Q: What does r2SCAN+rVV10 give for KAgC₂ in P4/mmm?
A: The total magnetic moment per atom is 0.00 μ_B/atom.

Q: What does r²SCAN give for K4MnOF4 in R3m?
A: The calculated direct gap Eg^dir is 1.45 eV.

Task: estimate the r2SCANh result for fluorite-type RhH₂.
Answer: calculated bandgap 0.00 eV

Task: estimate the r²SCAN result for Sc₅As₃P in Cmcm.
Answer: total magnetic moment per atom 0.00 μ_B/atom

Q: What does r²SCAN give for Sc₂Ni₃Be in P6₃/mmc?
A: The cell volume per atom is 13.1 Å³ per atom.

Q: What does GGA-PBE give for LaAuZn in P6₃/mmc?
A: The cell volume per atom is 23.6 Å³ per atom.

Q: What does r²SCAN give for ScRuP in P-62m?
A: The total magnetic moment per atom is 0.00 μ_B/atom.

Q: What does r²SCAN give for NaUVO6 in P21/c?
A: The total magnetic moment per atom is 0.00 μ_B/atom.